Computed values

slab of Pca2_1 HfO<sub>2</sub>(111) in contact on both sides with the Si face of short-circuited CoSi<sub>2</sub>(111) electrodes, 6 cation planes thick, fluorite-type CoSi2 strained to fit the film, abrupt single-domain model, polarization counted from cubic fluorite, at the interface that the polarization points away from
functional: r2SCAN+rVV10
remark: not checked against measurements; the electrode is strained by up to 5.3%
interfacial separation (outermost film cations to first electrode plane): 2.63 Å
electrode rumpling (first atomic layer): 0.44 Å
QTAIM charge per unit area on the closer half of the electrode: 2.83 e/nm²
⟨q<sub>Bader</sub>⟩ of the film's outermost O atoms: -1.39 e
largest outward offset of the film's O from its terminal cation layer: 1.17 Å

shorted metal-ferroelectric-metal structure of Pca2_1 Hf<sub>0.5</sub>Zr<sub>0.5</sub>O<sub>2</sub>(001) with Mo(110) as top and bottom electrodes, 8 cation planes thick, ordered alloy, bcc Mo strained to fit the film, abrupt single-domain model, polarization counted from cubic fluorite, with W in place of all the outermost cations and 1 O added for each outermost cation at its top interface, polarized away from the top interface, at the interface that the polarization points toward
functional: r2SCAN+rVV10
remark: not checked against measurements; the film became distorted at an interface; the film reconstructed here
interfacial separation (outermost film cations to first electrode plane): 2.60 Å
electrode rumpling (first atomic layer): 0.31 Å
QTAIM charge per unit area on the closer half of the electrode: 0.50 e/nm²
⟨q<sub>Bader</sub>⟩ of the film's outermost O atoms: -1.26 e
largest outward offset of the film's O from its terminal cation layer: 1.09 Å

orthorhombic (Pca2_1) ZrO<sub>2</sub>(001) ferroelectric capacitor with V-terminated VN(111) electrodes at zero bias, 8 cation planes thick, rock-salt VN strained to fit the film, abrupt single-domain model, polarization counted from cubic fluorite, at the interface that the polarization points toward
functional: r2SCAN+rVV10
remark: not checked against measurements; the electrode is strained by up to 5.0%
interfacial separation (outermost film cations to first electrode plane): 2.49 Å
electrode rumpling (first atomic layer): 0.32 Å
QTAIM charge per unit area on the closer half of the electrode: 1.55 e/nm²
⟨q<sub>Bader</sub>⟩ of the film's outermost O atoms: -1.33 e
largest outward offset of the film's O from its terminal cation layer: 1.04 Å

shorted metal-ferroelectric-metal structure of Pca2_1 Hf<sub>0.5</sub>Zr<sub>0.5</sub>O<sub>2</sub>(001) with W(110) as top and bottom electrodes, 8 cation planes thick, ordered alloy, bcc W strained to fit the film, abrupt single-domain model, polarization counted from cubic fluorite, with 1/2 F added for each outermost cation at its top interface, polarized toward the top interface, at the interface that the polarization points away from
functional: r2SCAN+rVV10
remark: not checked against measurements
interfacial separation (outermost film cations to first electrode plane): 2.81 Å
electrode rumpling (first atomic layer): 0.23 Å
QTAIM charge per unit area on the closer half of the electrode: 3.31 e/nm²
⟨q<sub>Bader</sub>⟩ of the film's outermost O atoms: -1.25 e
largest outward offset of the film's O from its terminal cation layer: 1.49 Å

ferroelectric orthorhombic (Pca2_1) Hf<sub>0.5</sub>Zr<sub>0.5</sub>O<sub>2</sub> (001) film sandwiched between short-circuited LaO-terminated LaNiO<sub>3</sub>(001) electrodes, 8 cation planes thick, ordered alloy, cubic perovskite LaNiO3 strained to fit the film, abrupt single-domain model, polarization counted from cubic fluorite, at the interface that the polarization points away from
functional: r2SCAN+rVV10
remark: not checked against measurements; the electrode is strained by up to 6.2%; an electrode reconstructed
interfacial separation (outermost film cations to first electrode plane): 2.73 Å
electrode rumpling (first atomic layer): 0.98 Å
QTAIM charge per unit area on the closer half of the electrode: 2.31 e/nm²
⟨q<sub>Bader</sub>⟩ of the film's outermost O atoms: -1.32 e
largest outward offset of the film's O from its terminal cation layer: 1.20 Å

PbTiO<sub>3</sub>(001) thin-film capacitor (polar tetragonal P4mm phase) with TiN(001) electrodes at zero bias (short circuit), 16 cation planes thick, ending in TiO2 below and PbO above, rock-salt TiN strained to fit the film, abrupt single-domain model, polarized toward the top interface, at the interface that the polarization points away from
functional: r2SCAN+rVV10
remark: not checked against measurements; the electrode is strained by up to 8.1%
interfacial separation (outermost film cations to first electrode plane): 2.43 Å
electrode rumpling (first atomic layer): 0.32 Å
QTAIM charge per unit area on the closer half of the electrode: 3.65 e/nm²
⟨q<sub>Bader</sub>⟩ of the film's outermost O atoms: -1.23 e
largest outward offset of the film's O from its terminal cation layer: 0.39 Å

t-BaTiO<sub>3</sub>(001) (space group P4mm) between Rh-terminated RhAl(001) electrodes in short circuit, 17 cation planes thick, ending in TiO2, CsCl-type RhAl strained to fit the film, abrupt single-domain model, at the interface that the polarization points toward
functional: r2SCAN+rVV10
remark: not checked against measurements; the electrode is strained by up to 5.7%
interfacial separation (outermost film cations to first electrode plane): 2.00 Å
electrode rumpling (first atomic layer): 0.00 Å
QTAIM charge per unit area on the closer half of the electrode: 0.36 e/nm²
⟨q<sub>Bader</sub>⟩ of the film's outermost O atoms: -1.19 e
largest outward offset of the film's O from its terminal cation layer: -0.09 Å

metal-ferroelectric-metal stack of (111)-oriented Pca2_1 HfO<sub>2</sub> and Ir(111) electrodes at zero bias, 6 cation planes thick, fcc Ir strained to fit the film, abrupt single-domain model, polarization counted from cubic fluorite, at the interface that the polarization points toward
functional: r2SCAN+rVV10
remark: not checked against measurements
interfacial separation (outermost film cations to first electrode plane): 2.76 Å
electrode rumpling (first atomic layer): 0.17 Å
QTAIM charge per unit area on the closer half of the electrode: -1.41 e/nm²
⟨q<sub>Bader</sub>⟩ of the film's outermost O atoms: -1.24 e
largest outward offset of the film's O from its terminal cation layer: 0.78 Å

wurtzite Al<sub>0.67</sub>Sc<sub>0.33</sub>N(0001) capacitor with short-circuited Pt(111) electrodes, 8 cation planes thick, ordered alloy with zigzag chains of the rarer cation, fcc Pt strained to fit the film, abrupt single-domain model, with Al in place of all the outermost cations at its top interface, polarized away from the top interface, at the interface that the polarization points toward
functional: r2SCAN+rVV10
remark: not checked against measurements
interfacial separation (outermost film cations to first electrode plane): 2.42 Å
electrode rumpling (first atomic layer): 0.07 Å
QTAIM charge per unit area on the closer half of the electrode: -5.27 e/nm²
⟨q<sub>Bader</sub>⟩ of the film's outermost N atoms: -2.18 e
largest outward offset of the film's N from its terminal cation layer: -0.45 Å

tetragonal-phase (P4mm) BaTiO<sub>3</sub>(001) with SrO-terminated SrRuO<sub>3</sub>(001) top and bottom contacts shorted together, 17 cation planes thick, ending in TiO2, cubic perovskite SrRuO3 strained to fit the film, abrupt single-domain model, with Hf in place of all the outermost cations at its top interface, polarized away from the top interface, at the interface that the polarization points away from
functional: r2SCAN+rVV10
remark: not checked against measurements
interfacial separation (outermost film cations to first electrode plane): 2.12 Å
electrode rumpling (first atomic layer): 0.06 Å
QTAIM charge per unit area on the closer half of the electrode: 1.40 e/nm²
⟨q<sub>Bader</sub>⟩ of the film's outermost O atoms: -1.37 e
largest outward offset of the film's O from its terminal cation layer: 0.19 Å

tetragonal-phase (P4mm) KNbO<sub>3</sub>(001) with RuO<sub>2</sub>-terminated SrRuO<sub>3</sub>(001) top and bottom contacts shorted together, 17 cation planes thick, ending in KO, cubic perovskite SrRuO3 strained to fit the film, abrupt single-domain model, at the interface that the polarization points away from
functional: r2SCAN+rVV10
remark: not checked against measurements
interfacial separation (outermost film cations to first electrode plane): 2.00 Å
electrode rumpling (first atomic layer): 0.15 Å
QTAIM charge per unit area on the closer half of the electrode: 0.58 e/nm²
⟨q<sub>Bader</sub>⟩ of the film's outermost O atoms: -1.02 e
largest outward offset of the film's O from its terminal cation layer: 0.02 Å

a shorted capacitor of wurtzite Al0.75Sc0.25N (0001) between Cr(111) electrodes, 8 cation planes thick, ordered alloy with zigzag chains of the rarer cation, bcc Cr strained to fit the film, abrupt single-domain model, at the interface that the polarization points away from
functional: r2SCAN+rVV10
remark: not checked against measurements; the electrode is strained by up to 7.1%; an electrode reconstructed
interfacial separation (outermost film cations to first electrode plane): 2.24 Å
electrode rumpling (first atomic layer): 0.16 Å
QTAIM charge per unit area on the closer half of the electrode: 3.62 e/nm²
⟨q<sub>Bader</sub>⟩ of the film's outermost N atoms: -2.07 e
largest outward offset of the film's N from its terminal cation layer: 0.82 Å

wurtzite AlN(0001) capacitor with short-circuited Pt(111) electrodes, 8 cation planes thick, fcc Pt strained to fit the film, abrupt single-domain model, at the interface that the polarization points away from
functional: r2SCAN+rVV10
remark: not checked against measurements; an electrode reconstructed
interfacial separation (outermost film cations to first electrode plane): 2.64 Å
electrode rumpling (first atomic layer): 0.34 Å
QTAIM charge per unit area on the closer half of the electrode: 1.25 e/nm²
⟨q<sub>Bader</sub>⟩ of the film's outermost N atoms: -1.94 e
largest outward offset of the film's N from its terminal cation layer: 0.53 Å

ferroelectric orthorhombic (Pca2_1) HfO<sub>2</sub> (001) film sandwiched between short-circuited SrO-terminated SrVO<sub>3</sub>(001) electrodes, 8 cation planes thick, cubic perovskite SrVO3 strained to fit the film, abrupt single-domain model, polarization counted from cubic fluorite, at the interface that the polarization points toward
functional: r2SCAN+rVV10
remark: not checked against measurements; the electrode is strained by up to 7.2%
interfacial separation (outermost film cations to first electrode plane): 2.31 Å
electrode rumpling (first atomic layer): 0.60 Å
QTAIM charge per unit area on the closer half of the electrode: -1.37 e/nm²
⟨q<sub>Bader</sub>⟩ of the film's outermost O atoms: -1.34 e
largest outward offset of the film's O from its terminal cation layer: 0.25 Å

wurtzite AlN(0001) film sandwiched between Ni-terminated NiSi<sub>2</sub>(001) electrodes under short-circuit conditions, 8 cation planes thick, fluorite-type NiSi2 strained to fit the film, abrupt single-domain model, at the interface that the polarization points away from
functional: r2SCAN+rVV10
remark: not checked against measurements; an electrode reconstructed
interfacial separation (outermost film cations to first electrode plane): 2.47 Å
electrode rumpling (first atomic layer): 0.15 Å
QTAIM charge per unit area on the closer half of the electrode: 4.34 e/nm²
⟨q<sub>Bader</sub>⟩ of the film's outermost N atoms: -2.25 e
largest outward offset of the film's N from its terminal cation layer: 0.59 Å

metal-ferroelectric-metal stack of (001)-oriented Pca2_1 Hf<sub>0.5</sub>Zr<sub>0.5</sub>O<sub>2</sub> and Ni(001) electrodes at zero bias, 8 cation planes thick, ordered alloy, fcc Ni strained to fit the film, abrupt single-domain model, polarization counted from cubic fluorite, at the interface that the polarization points away from
functional: r2SCAN+rVV10
remark: not checked against measurements
interfacial separation (outermost film cations to first electrode plane): 2.76 Å
electrode rumpling (first atomic layer): 0.36 Å
QTAIM charge per unit area on the closer half of the electrode: 2.21 e/nm²
mean magnetic moment in the electrode's first plane: 0.79 μB
⟨q<sub>Bader</sub>⟩ of the film's outermost O atoms: -1.22 e
largest outward offset of the film's O from its terminal cation layer: 1.27 Å

ferroelectric t-BaTiO<sub>3</sub>(001) (P4mm) between (001)-oriented gold plates with no voltage across them, 16 cation planes thick, ending in TiO2 below and BaO above, fcc Au strained to fit the film, abrupt single-domain model, polarized toward the top interface, reached by spontaneous reversal from the opposite polarity, at the interface that the polarization points away from
functional: r2SCAN+rVV10
remark: not checked against measurements
interfacial separation (outermost film cations to first electrode plane): 2.52 Å
electrode rumpling (first atomic layer): 0.00 Å
QTAIM charge per unit area on the closer half of the electrode: 0.73 e/nm²
⟨q<sub>Bader</sub>⟩ of the film's outermost O atoms: -1.20 e
largest outward offset of the film's O from its terminal cation layer: 0.14 Å

a shorted capacitor of tetragonal (P4mm) PbTiO3 (001) between SrO-ended SrRuO3(001) electrodes, 17 cation planes thick, ending in TiO2, cubic perovskite SrRuO3 strained to fit the film, abrupt single-domain model, with Sn in place of all the outermost cations at its top interface, polarized away from the top interface, at the interface that the polarization points toward
functional: r2SCAN+rVV10
remark: not checked against measurements
interfacial separation (outermost film cations to first electrode plane): 1.93 Å
electrode rumpling (first atomic layer): 0.24 Å
QTAIM charge per unit area on the closer half of the electrode: 0.11 e/nm²
⟨q<sub>Bader</sub>⟩ of the film's outermost O atoms: -1.29 e
largest outward offset of the film's O from its terminal cation layer: -0.16 Å

shorted metal-ferroelectric-metal structure of Pca2_1 Hf<sub>0.5</sub>Zr<sub>0.5</sub>O<sub>2</sub>(111) with Ru(0001) as top and bottom electrodes, 6 cation planes thick, ordered alloy, at -1% biaxial strain, hcp Ru strained to fit the film, abrupt single-domain model, polarization counted from cubic fluorite, at the interface that the polarization points toward
functional: r2SCAN+rVV10
remark: not checked against measurements
interfacial separation (outermost film cations to first electrode plane): 2.82 Å
electrode rumpling (first atomic layer): 0.16 Å
QTAIM charge per unit area on the closer half of the electrode: -0.80 e/nm²
⟨q<sub>Bader</sub>⟩ of the film's outermost O atoms: -1.28 e
largest outward offset of the film's O from its terminal cation layer: 0.81 Å

wurtzite AlN(0001) film sandwiched between Al-terminated CoAl(001) electrodes under short-circuit conditions, 8 cation planes thick, CsCl-type CoAl strained to fit the film, abrupt single-domain model, at the interface that the polarization points toward
functional: r2SCAN+rVV10
remark: not checked against measurements
interfacial separation (outermost film cations to first electrode plane): 2.68 Å
electrode rumpling (first atomic layer): 0.03 Å
QTAIM charge per unit area on the closer half of the electrode: -3.77 e/nm²
⟨q<sub>Bader</sub>⟩ of the film's outermost N atoms: -2.42 e
largest outward offset of the film's N from its terminal cation layer: -0.61 Å

shorted metal-ferroelectric-metal structure of Pca2_1 HfO<sub>2</sub>(001) with Pd(111) as top and bottom electrodes, 8 cation planes thick, fcc Pd strained to fit the film, abrupt single-domain model, polarization counted from cubic fluorite, at the interface that the polarization points away from
functional: r2SCAN+rVV10
remark: not checked against measurements; the electrode is strained by up to 5.3%; an electrode reconstructed
interfacial separation (outermost film cations to first electrode plane): 2.86 Å
electrode rumpling (first atomic layer): 0.06 Å
QTAIM charge per unit area on the closer half of the electrode: 1.61 e/nm²
⟨q<sub>Bader</sub>⟩ of the film's outermost O atoms: -1.14 e
largest outward offset of the film's O from its terminal cation layer: 1.24 Å

wurtzite AlN(0001) capacitor with shorted VN(001) electrodes, 8 cation planes thick, rock-salt VN strained to fit the film, abrupt single-domain model, at the interface that the polarization points toward
functional: r2SCAN+rVV10
remark: not checked against measurements; the electrode is strained by up to 7.3%; an electrode reconstructed
interfacial separation (outermost film cations to first electrode plane): 2.36 Å
electrode rumpling (first atomic layer): 1.18 Å
QTAIM charge per unit area on the closer half of the electrode: -2.19 e/nm²
⟨q<sub>Bader</sub>⟩ of the film's outermost N atoms: -2.39 e
largest outward offset of the film's N from its terminal cation layer: -0.50 Å

orthorhombic (Pca2_1) Hf<sub>0.5</sub>Zr<sub>0.5</sub>O<sub>2</sub>(001) ferroelectric capacitor with Ti-terminated TiN(111) electrodes at zero bias, 8 cation planes thick, ordered alloy, rock-salt TiN strained to fit the film, abrupt single-domain model, polarization counted from cubic fluorite, with 1 O added for each outermost cation at its top interface, polarized toward the top interface, at the interface that the polarization points away from
functional: r2SCAN+rVV10
remark: not checked against measurements
interfacial separation (outermost film cations to first electrode plane): 2.77 Å
electrode rumpling (first atomic layer): 0.16 Å
QTAIM charge per unit area on the closer half of the electrode: 6.09 e/nm²
⟨q<sub>Bader</sub>⟩ of the film's outermost O atoms: -1.40 e
largest outward offset of the film's O from its terminal cation layer: 1.67 Å

short-circuited Mo(110)/HfO<sub>2</sub>(001)/Mo(110) capacitor with a monoclinic (P21/c) film, 8 cation planes thick, clamped to the polar phase's lattice, twofold axis a along the polar phase's long axis, bcc Mo strained to fit the film, abrupt single-domain model, at the narrower of its two interfaces
functional: r2SCAN+rVV10
remark: not checked against measurements
interfacial separation (outermost film cations to first electrode plane): 2.77 Å
electrode rumpling (first atomic layer): 0.30 Å
QTAIM charge per unit area on the closer half of the electrode: 1.43 e/nm²
⟨q<sub>Bader</sub>⟩ of the film's outermost O atoms: -1.27 e
largest outward offset of the film's O from its terminal cation layer: 1.25 Å